{"compound": "cubic yttrium(III) oxide", "space_group": "Ia-3, No. 206", "system": "substitutional Mn on the Y site, Y site with 6 O ligands, mean bond length 2.28 Å, net spin moment 4 μB when the charge is 0 and 5 μB when it is -1", "method": "DFT-HSE06", "remark": "such values missed their lab check", "ΔE_rel at q = 0, initial geometry q = -1 [eV]": 1.65, "Huang-Rhys parameter for charge state 0, from the relaxed geometry of charge state -1": 37, "effective phonon energy at charge 0, 0/-1 configuration coordinate [meV]": 42, "ΔE_rel at q = -1, initial geometry q = 0 [eV]": 1.84, "Huang-Rhys parameter for charge state -1, from the relaxed geometry of charge state 0": 51, "effective phonon energy at charge -1, 0/-1 configuration coordinate [meV]": 33}
{"compound": "trinickel silicide (Ni3Si)", "space_group": "Pm-3m, No. 221", "system": "substitutional Ti on the Si site, chemical-potential range limited by precipitation of the pure elements or by vacancies forming spontaneously, without other compounds as competing phases", "method": "optB86b-vdW on r2SCAN geometries", "remark": "not checked against measurements", "heat of solution of bulk titanium at the Ni-rich limit [eV]": -1.80, "heat of solution of bulk titanium at the Si-rich limit [eV]": 0.01}
{"compound": "α-cristobalite SiO2(101) with a single-silanol surface concentration of 4.9 × 10¹⁴ cm⁻²", "system": "reaction O-H* + [Cu(iPr-amd)]2 → O-Cu2(iPr-amd)* + HiPr-amd (first ligand exchange; iPr-amd = N,N'-diisopropylacetamidinato), in-plane supercell area of 1.63 nm²", "method": "r2SCAN+rVV10", "energy of the slab's highest occupied state with respect to vacuum after reaction and desorption of any gaseous byproduct [eV]": -4.38, "vacuum-referenced LUMO level of the slab after the step and desorption of any gaseous product [eV]": -0.95, "post-step minus pre-step surface dipole moment per cell (outward positive, any released gas excluded) [e Å]": 0.69}
{"compound": "wurtzite gallium mononitride", "space_group": "P63mc, No. 186", "system": "vacancy on the Ga sublattice next to substitutional Sc on the Ga site, charge -2, spin 1/2, about C1 symmetry, nucleus: Sc with 4 N at 1.94 to 2.17 Å, part of the defect, 4.59 Å from the atom with the most spin", "method": "PBEsol on HSE06 geometries", "remark": "transition-metal guests' couplings missed their lab check", "isotropic ⁴⁵Sc hyperfine coupling constant A_iso [MHz]": -0.36, "anisotropic hyperfine constant b of ⁴⁵Sc (A∥ = a + 2b) [MHz]": -0.40}
{"compound": "NH2NH adsorbed on Ru(0001) precovered with 5.9 Cl per nm²", "system": "1.02 nm² cell", "method": "rev-vdW-DF2", "q_ads (Bader) [e]": -0.19, "adsorption-induced work function change [eV]": -0.35, "top harmonic vibrational frequency of the adsorbed species [cm⁻¹]": 3320}
{"compound": "hydroxylated (0001) surface of α-Al2O3 at a bridging OH coverage of 15.3 nm⁻²", "system": "band of the rock of CH2 bonded to two C (the higher in wavenumber of 2 such; one mode per cell) at the reacting site after the step Ru(chd)(CO)3 → Ru(chd)(CO)2* + CO (chd = 1,3-cyclohexadiene), in-plane cell area of 1.4 nm²", "method": "r2SCAN+rVV10", "remark": "not checked against measurements; the product may have lower forms", "out-of-plane IR intensity per cell [km/mol]": 0.6}
{"compound": "gaseous BCl2(NH3)", "system": "name: amminedichloroboron", "method": "G0W0@ωB97X-D3(BJ)//ωB97X-D3(BJ)", "remark": "not checked against measurements", "binding energy of occupied level 7, counted from the highest, with levels of like energy grouped [eV]": 13.3, "binding energy of occupied level 8, counted from the highest, with levels of like energy grouped [eV]": 14.5, "binding energy of occupied level 9, counted from the highest, with levels of like energy grouped [eV]": 18.0, "binding energy of occupied level 10, counted from the highest, with levels of like energy grouped [eV]": 19.7, "binding energy of occupied level 11, counted from the highest, with levels of like energy grouped [eV]": 24.3, "binding energy of occupied level 12, counted from the highest, with levels of like energy grouped [eV]": 25.1}
{"compound": "cubic dysprosium(III) oxide", "system": "substitutional Cr on the Dy site, at the 8a Wyckoff position with 6 O nearest neighbours, average distance 2.28 Å", "method": "DD-RSH-CAM", "remark": "this method missed its lab check", "lowest stable net charge [e]": -1}
{"compound": "Nb4N3", "space_group": "I4/mmm, No. 139", "system": "Ca diffusing by the vacancy mechanism, occupying the Nb lattice site, associated with a missing Nb atom", "method": "PBEsol on r2SCAN geometries", "remark": "the same calculation in r2SCAN missed its lab check", "Q at fixed vacancy concentration [eV]": 3.42}
{"compound": "gaseous ReCl4", "system": "name: rhenium tetrachloride", "method": "binary-encounter-Bethe (BEB) theory on G0W0 levels//ωB97X-D3(BJ)", "remark": "not checked against measurements", "maximum total electron ionization cross section σ_max [Å²]": 18.9, "incident electron energy at maximum ionization cross section [eV]": 69}
{"compound": "uncovered (111) face of rhodium", "system": "band of the antisymmetric deformation of CH3 bonded to two Rh (the lower in wavenumber of 2 such; one mode per cell) at the reacting site after the step OMe* → O* + CH3* (earlier: OMe is adsorbed alone), in-plane cell area of 1.0 nm²", "method": "DFT-PBEsol", "remark": "such values missed their lab check in r2SCAN+rVV10; the product may have lower forms", "harm. freq. [cm⁻¹]": 1152}
{"compound": "N2(a) → 2 N(a) step on a Mo5Si3(110) slab with Si termination", "method": "optB88-vdW//rev-vdW-DF2", "remark": "not checked against measurements", "ΔE of reaction with adsorbates at infinite separation [eV]": -1.47}
{"compound": "amorphous phase of In-Ga-Zn-O with 1:1:2 cation stoichiometry", "system": "O atom (bonded to 2 In and 1 Zn; 2.76 Å from the defect) at interstitial H (charge -1; as a hydroxyl; nearest metals Zn at 2.5 Å, Zn at 2.5 Å, Zn at 2.7 Å, Ga at 2.8 Å and In at 3.1 Å)", "method": "DFT-r2SCAN", "remark": "such values missed their lab check; a learned potential made the glass; it may ionize in a larger cell; metals trap two of the electrons, and in HSE06 such forms are almost never as stable as charge +1; includes a lasting rearrangement of the glass", "¹⁷O NMR quadrupolar coupling parameter C_Q [MHz]": 4.08, "quadrupolar asymmetry parameter ηQ": 0.24}
{"compound": "orthorhombic antipolar ZrO2 (space group No. 61, Pbca) containing calcium on 3.12% and niobium on 6.25% of its cation sites", "system": "zero stress, one Zr29Nb2CaO64 special quasirandom structure (SQS)", "method": "DFT-PBEsol", "remark": "not checked against measurements", "smallest pseudocubic lattice constant [Å]": 5.018, "intermediate pseudocubic lattice parameter [Å]": 5.072, "length of the longest pseudocubic cell edge [Å]": 5.246}
{"compound": "Ni at the Σ3(110) twist GB in bcc Mo", "system": "Mo-site substitution, solute areal density 4.75 nm⁻²", "method": "PBEsol + Landauer transport", "remark": "the same calculation in r2SCAN missed its lab check on pure metals' clean boundaries; may not be converged", "solute contribution to the specific grain boundary resistance [fΩ m²]": 0.007, "area-specific resistance [fΩ m²]": 0.748, "1 − T̄ (T̄ = mean electron transmission probability) [%]": 47.2, "Landauer conductance per unit cross-sectional area [×10¹⁵ S/m²]": 0.6319}
{"compound": "diamond cubic elemental silicon", "system": "substitutional Se next to substitutional Al, minimum-energy configuration at every charge state", "method": "DFT-HSE06", "trace of the relaxation volume tensor for q = +1, EF at the VBM [Å3]": 9.3, "relaxation volume (charge state +1, electron reservoir at the CBM) [Å3]": 6.5, "strain derivative of the defect formation energy, dE_f/dε, for biaxial tension in the (001) plane, q = +1, EF at the VBM [meV/%]": -72, "strain sensitivity of the defect formation energy under [110] uniaxial tensile stress, signed minimum over orientations (q = +1, Fermi level at VBM) [meV/%]": -38, "strain coefficient of the formation energy (tension positive) for uniaxial loading along [110] with free lateral relaxation, most positive over orientations, charge +1, Fermi level at EV [meV/%]": -29}